First-principles data

- amorphous In-Ga-Zn oxide (In:Ga:Zn = 5:1:3), O atom (bonded to 2 In and 2 Zn; 3.45 Å from the defect) at an O vacancy with one H 3.8 Å away (charge -1; as H on metal; the missing O was bonded to 1 Ga and 2 Zn; the metals nearest to the vacant site are In at 1.6 Å, In at 1.8 Å, Zn at 1.9 Å, Zn at 3.5 Å and In at 3.6 Å): HSE06 on r2SCAN geometries (remark: such values missed their lab check; a learned potential made the glass; it may ionize in a larger cell; metals trap two of the electrons, and in HSE06 such forms are almost never as stable as charge +1) NQCC C_Q for ¹⁷O -2.60 MHz
- amorphous phase of In-Ga-Zn-O with 3:1:2 cation stoichiometry, O atom (bonded to 1 In, 1 Ga and 2 Zn; 2.49 Å from the defect) at an O vacancy holding one H (charge -1; as H on metal; the missing O was bonded to 3 In; nearest metals In at 1.9 Å, In at 2.2 Å, In at 2.2 Å, Zn at 3.5 Å and Zn at 3.5 Å): HSE06 on r2SCAN geometries (remark: such values missed their lab check; a learned potential made the glass; it may ionize in a larger cell; metals trap two of the electrons, and in HSE06 such forms are almost never as stable as charge +1; includes a lasting rearrangement of the glass) NQCC C_Q for ¹⁷O 4.48 MHz
- amorphous phase of In-Ga-Zn-O with 2:1:2 cation stoichiometry, O atom (bonded to 3 In and 1 Ga at 1.86 to 2.35 Å), quenched structure 5, no defects: r2SCAN with semicore states (remark: such values missed their lab check; a learned potential made the glass; the sign means little, as η is near 1) NQCC C_Q for ¹⁷O -2.19 MHz
- amorphous phase of In-Ga-Zn-O with 3:1:1 cation stoichiometry, O atom (bonded to 1 In and 2 Ga; 3.37 Å from the defect) at interstitial H (charge +1; as a hydroxyl; nearest metals In at 2.5 Å, Ga at 2.6 Å, Zn at 2.6 Å, In at 2.6 Å and In at 2.7 Å): HSE06 on r2SCAN geometries (remark: such values missed their lab check; a learned potential made the glass) NQCC C_Q for ¹⁷O 5.27 MHz
- amorphous In-Ga-Zn oxide (In:Ga:Zn = 1:3:6), O atom (bonded to 2 Ga and 1 Zn; 2.89 Å from the defect) at an O vacancy holding two H (charge 0; as two H on metals; the missing O was bonded to 2 Ga and 1 Zn; nearest metals Ga at 1.8 Å, Ga at 1.9 Å, Zn at 2.5 Å, Ga at 2.6 Å and Zn at 3.2 Å): HSE06 on r2SCAN geometries (remark: such values missed their lab check; a learned potential made the glass) NQCC C_Q for ¹⁷O 5.32 MHz
- amorphous In-Ga-Zn oxide (In:Ga:Zn = 1:1:2), O atom (bonded to 1 In, 1 Ga and 2 Zn; 3.15 Å from the defect) at interstitial H (charge -1; as H on metal; nearest metals Zn at 1.8 Å, Zn at 1.8 Å, Zn at 2.5 Å, Zn at 2.7 Å and In at 3.0 Å): LAK on r2SCAN geometries (remark: such values missed their lab check; a learned potential made the glass; usually not the lowest form at this charge) NQCC C_Q for ¹⁷O 1.55 MHz
- a-InGaO (In:Ga = 1:5), O atom (bonded to 3 Ga; to 2 Ga without the defect; 2.45 Å from the defect) at interstitial H (charge -1; as H on metal; nearest metals Ga at 1.6 Å, Ga at 2.3 Å, Ga at 2.4 Å, Ga at 2.9 Å and In at 3.2 Å): LAK on r2SCAN geometries (remark: such values missed their lab check; a learned potential made the glass; usually not the lowest form at this charge) NQCC C_Q for ¹⁷O 5.78 MHz
- amorphous phase of In-Ga-Zn-O with 1:4:1 cation stoichiometry, O atom (bonded to 3 Ga; 3.82 Å from the defect) (the higher in coupling of 2 such) at an O vacancy holding two H (charge 0; as two H on metals; the missing O was bonded to 2 Ga and 1 Zn; nearest metals Ga at 1.8 Å, Ga at 2.4 Å, Zn at 2.6 Å, Ga at 3.0 Å and Ga at 3.6 Å): HSE06 on r2SCAN geometries (remark: such values missed their lab check; a learned potential made the glass; includes a lasting rearrangement of the glass) NQCC C_Q for ¹⁷O 5.94 MHz
- amorphous Ga-Zn oxide (Ga:Zn = 1:5), O atom (bonded to 1 Ga and 3 Zn; 2.99 Å from the defect) at an O vacancy (charge +2; the missing O was bonded to 1 Ga and 3 Zn; nearest metals Zn at 2.2 Å, Zn at 2.4 Å, Zn at 2.8 Å, Ga at 2.9 Å and Ga at 3.1 Å): LAK on r2SCAN geometries (remark: such values missed their lab check; a learned potential made the glass; includes a lasting rearrangement of the glass) NQCC C_Q for ¹⁷O 3.64 MHz
- amorphous phase of In-Ga-Zn-O with 1:2:1 cation stoichiometry, O atom (bonded to 1 In, 1 Ga and 1 Zn; 3.72 Å from the defect) at interstitial H (charge +1; as a hydroxyl; nearest metals Ga at 2.4 Å, Ga at 2.5 Å, Zn at 2.9 Å, In at 3.1 Å and Ga at 3.2 Å): HSE06 on r2SCAN geometries (remark: such values missed their lab check; a learned potential made the glass) NQCC C_Q for ¹⁷O 6.36 MHz
- a-InZnO (In:Zn = 5:1), O atom (bonded to 4 In; 3.26 Å from the defect) at interstitial H (charge -1; as a hydroxyl; nearest metals In at 2.6 Å, In at 2.8 Å, In at 2.8 Å, In at 2.8 Å and In at 2.8 Å): r2SCAN meta-GGA (remark: such values missed their lab check; a learned potential made the glass; it may ionize in a larger cell; metals trap two of the electrons, and in HSE06 such forms are almost never as stable as charge +1; includes a lasting rearrangement of the glass) NQCC C_Q for ¹⁷O 2.45 MHz, η (EFG) 0.87
- amorphous In-Ga-Zn oxide (In:Ga:Zn = 2:1:3), O atom (bonded to 2 In and 1 Zn; 3.49 Å from the defect) at an O vacancy holding one H (charge +1; as H on metal; the missing O was bonded to 3 In; nearest metals In at 2.1 Å, In at 2.2 Å, In at 2.6 Å, Ga at 2.7 Å and Ga at 3.2 Å): r2SCAN meta-GGA (remark: such values missed their lab check; a learned potential made the glass) NQCC C_Q for ¹⁷O 5.24 MHz, η (EFG) 0.76